DFT results

Crystal; Functional; Remark; Result
P6/mmm YCu5(10-10) on Amm2 SrNb6O16(010); r2SCAN+rVV10 with HSE06 band edges; this method failed a lab check: a barrier's change between two metals on one substrate; "n-type Schottky barrier 0.01 eV; p-type Schottky barrier 3.13 eV"
Si3Ge(210) [P-4m2] [diamond structure (310)]/AlO2H(100) [Pnma] interface; r2SCAN+rVV10; -; "work of separation 0.67 J/m^2; shortest interatomic distance across the interface 1.74 angstrom; potential step due to the interface dipole 1.41 eV"
HfN/CdTe(001) interface; r2SCAN; -; specific interface energy γ_i 0.94 J/m^2
WSi2(001) [I4/mmm]/BaSnO3(100) [Pm-3m] interface; r2SCAN+rVV10; -; "shortest interatomic distance across the interface 1.65 angstrom; potential step due to the interface dipole 0.86 eV"